Formula; Case; Method; Remark; Energy relative to the polar orthorhombic Pca2_1 film [meV per formula unit]
Lu-doped monoclinic ZrO2 (P21/c) with Lu on 6.25% of cation sites and charge-compensating vacancies on 1.56% of O sites; in-plane lattice fixed to the polar phase's (001) plane at +2% biaxial strain, most stable orientation of this phase, one Zr30Lu2O63 special quasirandom structure; HSE06 on r²SCAN+rVV10 geometries; not checked against measurements; -91.7
P42/nmc tetragonal modification of Hf0.5Zr0.5O2; in-plane lattice fixed to the polar phase's (011) plane at 0% biaxial strain, most stable orientation of this phase, one Hf16Zr16O64 special quasirandom structure; DFT (PBEsol); the same calculation in r2SCAN+rVV10 missed its lab check; 55.9
La:HfO2 in the antipolar Pbca phase, 6.25 cation% La, with compensating V_O on 1.56% of O sites; in-plane lattice fixed to the polar phase's (001) plane at -2% biaxial strain, most stable orientation of this phase, one Hf30La2O63 special quasirandom structure; r²SCAN+rVV10; not checked against measurements; -40.0
barium-doped Hf0.5Zr0.5O2 in the polar Pca2_1 phase, Ba on 3.12% of cation sites with compensating V_O on 1.56% of O sites; in-plane lattice fixed to the polar phase's (111) plane at +3% biaxial strain, most stable orientation of this phase, one Zr16Hf15BaO63 special quasirandom structure; r²SCAN+rVV10; not checked against measurements; 0.0